Calculated properties

crystal & space group & functional & magnetic moment [μ_B/atom] \\
\hline
rhombohedral scandium hafnium tin nitride (ScHf$_6$Sn$_2$N$_6$) & R$\bar{3}$m & r2SCAN & 0.0 \\
orthorhombic strontium manganese oxide (Sr$_2$Mn$_2$O$_5$) & Pbam & r2SCAN+U & 0.0 \\
orthorhombic Ti$_3$GeN & Cmcm & r2SCAN & 0.0 \\
Sc2HfS4 & Cmmm & PBEsol & 0.0 \\
triclinic Sr$_{14}$K$_2$Ge$_3$Te$_9$ & P1 & r2SCAN+rVV10 & 0.0 \\
tetragonal MnFe$_3$ intermetallic & P4/mmm & r2SCAN & 0.0 \\
K6MgI8 & Fm-3m & r2SCAN+rVV10 & 0.0 \\
TaMoC2 & P63/mmc & r2SCAN & 0.0 \\
pyrite-type ZnO$_2$ & - & PBEsol & 0.0 \\
Ga2Al2Si11C11O6 & P3m1 & r2SCAN+rVV10 & 0.0 \\
Zr5Pb2B8 & P-6m2 & r2SCAN & 0.0 \\
trigonal copper magnesium telluride (Cu$_2$MgTe$_2$) & P$\bar{3}$m1 & r2SCAN & 0.0 \\